Calculated properties

compound, symmetry, system, functional, remark, result
NiAu4Cu3, #47, "neutral missing nickel atom, vs. pure elements, 32 atoms/cell", SevenNet-0 (machine-learned potential), -, ΔEf 0.00 eV
Ca5Ir3O12, P-62m, "H substituting for O (5-fold site), 1 in 24", HSE06 hybrid DFT, "doubtful: the average over energy may be far from the value at the Fermi level itself, and can even change the other way", density of states N(E) averaged over approximately EF ± 0.4 eV 0.260 states/eV per atom
Mg2TiAu3, #123, "(101) face, 9.1-Å-thick slab", r2SCAN meta-GGA, -, mean nearest-neighbour distance 2.755 Å; z_max − z_min of the slab's atomic positions 7.984 Å; shortest interatomic distance 2.731 Å
ScHfRhZn, F-43m, "Ni substituting for Rh, 1 in 8", PBEsol+DMFT, -, largest long-lived d-shell local moment in the paramagnetic state 0.118 μ_B; highest instantaneous on-site magnetic moment of the d electrons 1.224 μ_B